{"compound": "Pd-Al compound Pd2Al3", "space_group": "No. 164", "system": "suspended 0.74 nm diameter [10-10]-oriented nanowire, modeled as a periodic Al12Pd8 cell of 20 atoms", "method": "r2SCAN meta-GGA", "remark": "partly reconstructed from the ideal cut; a lower structure may have been missed", "mean change in bond length on relaxing from the ideal cut [%]": 5.3, "largest distance between nuclei across the wire [Å]": 6.1}
{"compound": "Cu-Al compound Cu3Al", "space_group": "No. 59", "system": "suspended 0.76 nm diameter [100]-oriented nanowire, 16-atom periodic unit of composition Al4Cu12, a shorter than b", "method": "r2SCAN meta-GGA", "mean change in bond length on relaxing from the ideal cut [%]": -0.5, "largest distance between nuclei across the wire [Å]": 6.6}
{"compound": "dinickel silicide", "space_group": "No. 62", "system": "suspended 0.64 nm diameter [100]-oriented nanowire, modeled as a periodic Ni10Si5 cell of 15 atoms", "method": "r2SCAN meta-GGA", "remark": "partly reconstructed from the ideal cut; magnetic here, unlike the bulk, perhaps spuriously", "mean change in bond length on relaxing from the ideal cut [%]": -1.3, "largest distance between nuclei across the wire [Å]": 5.5}
{"compound": "Sc-Al compound ScAl", "space_group": "No. 221", "system": "suspended 1.26 nm diameter [111]-oriented nanowire, modeled as a periodic Al19Sc19 cell of 38 atoms", "method": "r2SCAN meta-GGA", "remark": "partly reconstructed from the ideal cut; magnetic here, unlike the bulk, perhaps spuriously", "mean change in bond length on relaxing from the ideal cut [%]": 1.3, "largest distance between nuclei across the wire [Å]": 10.8}
{"compound": "Al-Hf compound Al3Hf", "space_group": "No. 139", "system": "suspended 0.63 nm diameter [001]-oriented nanowire, D0₂₂ structure, 16 atoms per repeat, Al12Hf4", "method": "r2SCAN meta-GGA", "remark": "partly reconstructed from the ideal cut; magnetic here, unlike the bulk, perhaps spuriously", "mean change in bond length on relaxing from the ideal cut [%]": 6.8, "largest distance between nuclei across the wire [Å]": 5.6}